According to r2SCAN+D3(BJ), Mg2In2Se5 (P-3m1, #164) (remark: without LO-TO splitting) has an ω_max(Γ) of 305 cm⁻¹.
At the DFT (PBEsol) level, Cs2Na2Mg4As3P (I4mm, #107) (external pressure of 4 GPa) shows a cell volume per atom of 24 Å3/atom.
At the AK13 level, ordered In0.5Al0.5S (C2/c, #15) (remark: doubtful) shows a hole effective mass (harmonic mean over directions) of 0.337 m₀.
At the revM11 level, Ca2AuP (Fm-3m, #225) shows a calculated band gap E_g of 4.1 eV.
At the r2SCAN+D3(BJ) level, CsCd2BO3Cl2 (R32) shows a ΔE_f of -1.9 eV per atom.
According to DFT (PBEsol), Cu2TlBSe4 (I-4, #82) has a cell volume per atom of 21 Å3/atom.
At the SevenNet-l3i5+D3(BJ) (machine-learned potential) level, CsAuO2 (C2/m) shows a ΔE_f of -0.7 eV per atom.
According to DFT (LDA), ordered In0.5Al0.5Sb (P3m1, #156) (+4.5% biaxial strain parallel to (11-20), zero out-of-plane strain) has a calculated band gap E_g of 0.0 eV.